Calculated properties

| crystal | space group | theory | result |
|---|---|---|---|
| Cr3Si-type V₃As | - | r2SCAN meta-GGA | electron occupation of the 3d subshell per vanadium atom 4.1; band center ε_3d − EF of occupied V states -1.63 eV; electron occupation of the 4s subshell per arsenic atom 1.5; band center ε_4s − EF of occupied As states -12.57 eV; electron occupation of the 4p subshell per arsenic atom 3.8; band center ε_4p − EF of occupied As states -4.96 eV |
| Ga1 In3 Pd4 Sr2 | P4̄m2, tetragonal | r2SCAN meta-GGA | DOS at EF 0.47 per eV per atom |
| Ga3 La2 Si1 | P6̄m2, hexagonal | r2SCAN meta-GGA | single-crystal elastic constant C11 168 GPa; single-crystal elastic constant C12 43.4 GPa; single-crystal elastic constant C13 41.6 GPa; single-crystal elastic constant C33 120 GPa; single-crystal elastic constant C44 63.4 GPa |
| EuSbO2Br | Cmcm | r2SCAN meta-GGA | principal component of the electric field gradient at the europium site 5.23 ×10²¹ V/m²; asymmetry parameter of the electric field gradient at Eu 0.19; Eu quadrupolar coupling constant CQ (absolute value) 114 MHz; position of the highest-frequency peak in the europium NQR spectrum 34.0 MHz; principal component of the electric field gradient at the antimony site -28.3 ×10²¹ V/m²; asymmetry parameter of the electric field gradient at Sb 0.19 |
| Al1 Ba2 Mn1 S5 | Cmc2₁, orthorhombic | r2SCAN+rVV10 shifted to the HSE06 gap | refractive index na at 589 nm 2.50; index of refraction along b at a wavelength of 589 nm 2.64; index of refraction along c at a wavelength of 589 nm 2.51 |
| F8 Na2 Pu1 Sr1 | I4̄m2, tetragonal | r2SCAN meta-GGA | Pu–F nearest-neighbor distance 2.27 Å; Na–F nearest-neighbor distance 2.44 Å; Sr–F nearest-neighbor distance 2.46 Å |
| Ag9 Al2 La3 | Immm, orthorhombic | r2SCAN meta-GGA | 5d-projected local density of states at the Fermi level per eV per lanthanum atom 1.10; 4f-projected local density of states at the Fermi level per eV per lanthanum atom 0.12; 4d-projected local density of states at the Fermi level per eV per silver atom 0.046; 3p-projected local density of states at the Fermi level per eV per aluminum atom 0.66 |
| CsAuI2Cl2 | P21/c | r2SCAN+rVV10 | E_hull 79 meV atom⁻¹; cohesive energy 2.57 eV/atom; mass density 4.46 g/cm³; ΔEf with SOC -0.884 eV/atom |